- bare ruthenium(10-10), reaction Ru(EtCp)2 → Ru(EtCp)* + EtCp* (Ru(EtCp)2 = bis(ethylcyclopentadienyl)ruthenium), 0.92 nm² cell: RPBE//r²SCAN+rVV10 (remark: r2SCAN+rVV10 missed its lab check on barriers; a higher saddle may lie on the way; crowded by its periodic images; its electronic state is in doubt; r2SCAN+rVV10's magnetism here may be an artefact; the adsorbed molecule has a nearly broken bond; the saddle may be that of another motion) barrier height measured from the adsorbed state 0.48 eV
- bare tungsten(110), HfCl4 adsorbed on a full inhibitor layer of phenol (bound by phenol → C6H5O* + ½ H2; 2.7 per nm²), 1.48 nm² cell, gas at 10 Pa: transition-state theory on optB88-vdW//r²SCAN+rVV10 (remark: not checked against measurements; with estimated vibrations) common logarithm of the fraction of sites occupied by the intact molecule at equilibrium at 250 °C, disregarding reactions -5.9
- clean (100) surface of TiN, Mo(CO)6 adsorbed on a full inhibitor layer of pivalic acid (bound by tBuCOOH → C5H9O2* + ½ H2; 3.9 per nm²), 1.78 nm² cell: transition-state theory on optB88-vdW//r²SCAN+rVV10 (remark: not checked against measurements; its electronic state is in doubt; the reference layer relaxed to a lower form; with estimated vibrations) log10 of the rate coefficient for molecular desorption in s⁻¹ at 150 °C 11.5, log10 of the rate coefficient for molecular desorption in s⁻¹ at 250 °C 12.4, log10 of the rate coefficient for molecular desorption in s⁻¹ at 350 °C 13.1
- a-SiO2 slab with 4.1 surface OH per nm², reaction C4H7O2* + H2 → nPrCOOH + H* at a full inhibitor layer of butanoic acid (bound by nPrCOOH + OH* → C4H7O2* + H2O; 3.4 per nm²), 1.45 nm² cell, gas at 10 Pa: transition-state theory on ωB97M-V//r²SCAN+rVV10 (remark: r2SCAN+rVV10 missed its lab check on layers' densities and losses; a lower path may exist; one patch of a glass that a learned potential made; the saddle covers only part of the step; the slab has a lower form) Ea(from adsorbed state, 250 °C) in the Arrhenius rate law 1.69 eV, common logarithm of the forward reaction rate coefficient (per second, from the adsorbed state) at 250 °C -6.6, log10(k_rev/s⁻¹) at 250 °C 3.3, decadic logarithm of the reaction probability per incident molecule at 250 °C -19.0
- OH-covered m-HfO2(-111) (terminal hydroxyls: 2.3 nm⁻², bridging hydroxyls: 2.3 nm⁻²), tetrakis(dimethylamido)hafnium adsorbed on a full inhibitor layer of (dimethylamino)trimethylsilane (bound by SiMe3(NMe2) + H* → SiC3H9* + C2H7N; 3.1 per nm²), 1.31 nm² cell: ωB97M-V//r²SCAN+rVV10 (remark: not checked against measurements) molecular adsorption energy (negative if bound) -0.76 eV
- a-WO3 surface (4.1 OH nm⁻²) representing the native oxide of tungsten, reaction Ru(PhEt)(Et-chd) → C16H21Ru* + H* (by C-H scission; Ru(PhEt)(Et-chd) = (1-ethyl-1,4-cyclohexadiene)(ethylbenzene)ruthenium), 1.46 nm² cell, gas at 10 Pa: transition-state theory on rev-vdW-DF2//r²SCAN+rVV10 (remark: this method missed its lab check on sticking probabilities; a lower path may exist; an electron probably moves on adsorption; crowded by its periodic images; one patch of a glass that a learned potential made; the adsorbed molecule is an ion; the path was followed in a higher electronic state; with estimated vibrations) common logarithm of the forward reaction rate coefficient (per second, from the adsorbed state) at 250 °C 0.3
- H-covered Si0.5Ge0.5(100)-(2×1) in which both atoms of every dimer carry one H each, reaction MoOCl4 → MoOCl3* + Cl* (opening one of the surface's Si-Ge bonds), 1.22 nm² cell: optB88-vdW//r²SCAN+rVV10 (remark: r2SCAN+rVV10 missed its lab check on barriers; a lower path may exist; a spin crossing wasn't calculated; a structure isn't fully relaxed; its electronic state is in doubt; one random arrangement of the alloy; other bonds change too) transition-state level, with the zero of energy at the separated reactants -0.16 eV
- bare rhodium(111), HfCl4 adsorbed on a full inhibitor layer of butanethiol (bound by BuSH → C4H9S* + ½ H2; 7.0 per nm²), 0.99 nm² cell, gas at 10 Pa: transition-state theory on optB88-vdW//r²SCAN+rVV10 (remark: not checked against measurements; its electronic state is in doubt; r2SCAN+rVV10's magnetism here may be an artefact; with estimated vibrations) common logarithm of the fraction of sites occupied by the intact molecule at equilibrium at 250 °C, disregarding reactions -9.8
- bare molybdenum(110), reaction C4H7O* → C3H7* + CO* at a full inhibitor layer of butanoic acid (bound by nPrCOOH → C4H7O* + O* + ½ H2; 3.9 per nm²), 1.54 nm² cell: transition-state theory on rev-vdW-DF2//r²SCAN+rVV10 (remark: r2SCAN+rVV10 missed its lab check on layers' densities and losses; faster ways of decomposing weren't searched; the product can fall back, so it assumes a further step that takes 1 s; the products may lie far above their lowest places; with estimated vibrations) log10(r_net / s⁻¹) per site at 150 °C, competing reactions neglected -15.3, log10(r_net / s⁻¹) per site at 250 °C, competing reactions neglected -12.4, log10(r_net / s⁻¹) per site at 350 °C, competing reactions neglected -10.5
- wurtzite CoO(0001) with 5.7 bridging OH per nm² (a model of cobalt's native oxide), carrying the product of Ru(tmm)(CO)3 → C7H5O3Ru* + H* (by C-H scission, and then H2O leaves to the gas, taking the surface's OH with it), reaction Ru(CO)3(C4H5)* + H2 → Ru(CO)2(C4H5)(H2)* + CO, 1.40 nm² cell: r²SCAN+rVV10 (remark: the precursor's own reaction is doubtful) d(Ru–H) of the new bond in the product 1.95 Å
- NH2/OH/NH-terminated amorphous Si2N2O (1.7, 3.4 and 3.4 groups/nm², respectively), bis(ethylbenzene)molybdenum adsorbed, 1.18 nm² cell: HSE06-D3(BJ)//r²SCAN+rVV10 (remark: not checked against measurements; one patch of a glass that a learned potential made; the slab has a lower form) molecular adsorption energy (negative if bound) -1.09 eV
- hydroxylated rutile-type SnO2(110) with 4.7 μ1-OH and 4.7 μ2-OH per nm², reaction O-H* + Ru(tmm)(CO)3 → O-Ru(CO)3(tmm·H)* (Ru(tmm)(CO)3 = tricarbonyl(trimethylenemethane)ruthenium) at a full inhibitor layer of (dimethylamino)trimethylsilane (bound by SiMe3(NMe2) + H* → SiC3H9* + C2H7N; 2.3 per nm²), 1.29 nm² cell, gas at 10 Pa: transition-state theory on HSE06-D3(BJ)//r²SCAN+rVV10 (remark: not checked against measurements; from a constrained structure, not a true saddle; other bonds change too; sensitive to the slab's thickness; with estimated vibrations) Ea(from adsorbed state, 250 °C) in the Arrhenius rate law 3.49 eV, common logarithm of the forward reaction rate coefficient (per second, from the adsorbed state) at 250 °C -20.7, decadic logarithm of the reaction probability per incident molecule at 250 °C -35.0